formula & symmetry & case & functional & remark & result & experiment \\
\hline
Ni7GeSi6 & P4/mmm, no. 123 & - & GGA-PBEsol & - & volume 11.4 A^3/atom & - \\
B2 CoGa & Pm-3m & at 20 GPa & HSE & - & computed VBM–CBM gap 0.00 eV & - \\
Ni2CoAgIn2 & Amm2 & on the lattice of Ni2AuAgIn2 & r²SCAN & - & magnetic moment 0.42 μB per atom & - \\
ordered W0.5Mo0.5S0.5Se1.5 & Pm, no. 6 & - & MACE-MPA-0+D3(BJ) (machine-learned potential) & - & volume 20.0 A^3/atom & - \\
SrCuBr4 & I4/mcm, no. 140 & - & HSE & - & computed VBM–CBM gap 1.50 eV & - \\
valentinite (Sb2O3) & - & -2.25% uniaxial strain along [001] & GGA-PBEsol & - & computed VBM–CBM gap 1.83 eV & unstrained Sb2O3 (orthorhombic, Pccn): optical gap = 3.3 eV \\
CuCrO2 & P6_3/mmc, no. 194 & +1.5% biaxial strain in the (0001) plane, other dimensions held & HSE & - & magnetic moment 0.75 μB per atom & - \\
ordered Ba0.5Sr0.25Ca0.25Se0.75S0.25 & P1, no. 1 & - & optB88-vdW & doubtful: it includes the strain energy of another functional's geometry & configurational energy (Pm ordering taken as zero) 2.955 meV per atom & - \\
ordered CdS0.5Se0.25Te0.25 & P3m1, no. 156 & - & GGA-PBEsol & - & formation energy from the elements -0.51 eV/atom & - \\
SrIn2O4 & Ama2, no. 40 & -0.75% biaxial strain in the (001) plane & HSE & - & computed VBM–CBM gap 2.79 eV & unstrained SrIn2O4 (tunnel structure, Pnma): band gap = 3.6 eV \\
CaReF6 & R-3, no. 148 & - & HSE & - & computed VBM–CBM gap 4.08 eV & - \\
Zn3SSeTe & Imm2, no. 44 & -1.5% uniaxial strain along [010] & vdW-DF & - & harmonic average of the effective mass of holes over crystal directions 0.272 mₑ & - \\
ordered Hf0.25Zr0.75O2 & I-42m, no. 121 & +1.5% biaxial strain in the (100) plane, other dimensions held & DD-RSH-CAM & - & strong-absorption edge at α = 10 × 10⁴ cm⁻¹ 6.921 eV; 589 nm reflectivity 12.24 %; refractive index at 589 nm 2.076; extinction coefficient at 589 nm 0.000; refractive index at 193 nm 2.551; extinction coefficient at 193 nm 0.000 & - \\
Al5GaP5As & Pmm2, no. 25 & +4.5% shear strain between [001] and [010] & HSE & - & average nearest-neighbor distance ⟨d_NN⟩ 2.362 Å; min. Ga–1NN distance 2.357 Å; d_max from Ga to its first coordination shell 2.400 Å & - \\
Al5NAs2P2 & R3m, no. 160 & - & PET-OMat-S (machine-learned potential) & - & lowest ω_opt(Γ) (< 0 if imaginary) 53.01 cm^-1 & - \\
baddeleyite-type TiO2 & P2_1/c, no. 14 & +2% uniaxial strain along [010] & HSE & - & computed lowest direct band-gap energy E_dir 3.956 eV; harmonic average of the effective mass of holes over crystal directions 1.003 mₑ; total energy per atom referenced to zero strain 3.488 meV per atom; σ_uniaxial (tensile > 0) 6.123 GPa & unstrained TiO2 (anatase, I41/amd): smallest direct gap = 3.5 eV, hole mass = 0.8 m_e (298 K) \\